Simulation summary

## In2O3 (cubic, Ia-3) with 6.25% Hf occupancy of the In sublattice (1.9×10²¹ cm⁻³), periodic array of neutral dopants, site beside 6 O, at the undoped r2SCAN lattice, site symmetry 2, no spin-orbit coupling
HSE06 on r2SCAN geometries results
remark: not checked against measurements; another form is close in energy, and other methods may prefer it
shift of the valence band maximum on doping, referenced to the host atomic cores: -0.098 eV
remaining spectral weight at the top of the valence band: 90 %
fraction of the valence band edge state on hafnium: 0.2 %
energy shift of the bottom of the conduction band on doping, with the cores of the host atoms lined up: -0.086 eV
Bloch character retained by the conduction band edge: 98 %
CBM weight on Hf: 1.6 %

## GaN (P63mc) with Zn on 6.25% of the Ga sites (2.7×10²¹ cm⁻³), periodic array of neutral dopants, at the undoped r2SCAN lattice, no spin-orbit coupling
LAK on r2SCAN geometries results
remark: not checked against measurements
shift of the valence band maximum on doping, referenced to the host atomic cores: 0.270 eV
remaining spectral weight at the top of the valence band: 65 %
fraction of the valence band edge state on zinc: 10 %
valence band edge spin splitting (minority minus majority): 0.176 eV
energy shift of the bottom of the conduction band on doping, with the cores of the host atoms lined up: 0.116 eV
Bloch character retained by the conduction band edge: 99 %

## heavily lead-doped silicon (Fd-3m, 3.12% of sites substituted, 1.5×10²¹ cm⁻³), periodic array of neutral dopants, at the undoped r2SCAN lattice, no spin-orbit coupling
TASK on r2SCAN geometries results
remark: not checked against measurements
shift of the valence band maximum on doping, referenced to the host atomic cores: 0.119 eV
remaining spectral weight at the top of the valence band: 92 %
fraction of the valence band edge state on lead: 8.8 %
energy shift of the bottom of the conduction band on doping, with the cores of the host atoms lined up: -0.021 eV
Bloch character retained by the conduction band edge: 94 %
CBM weight on Pb: 6.4 %

## Si (Fd-3m) with Bi on 0.781% of the Si sites (3.9×10²⁰ cm⁻³), periodic array of neutral dopants, at the undoped r2SCAN lattice, no spin-orbit coupling
r2SCAN results
remark: not checked against measurements
shift of the valence band maximum on doping, referenced to the host atomic cores: -0.014 eV
remaining spectral weight at the top of the valence band: 99 %
fraction of the valence band edge state on bismuth: 1.5 %
energy shift of the bottom of the conduction band on doping, with the cores of the host atoms lined up: -0.045 eV
Bloch character retained by the conduction band edge: 95 %
CBM weight on Bi: 3.3 %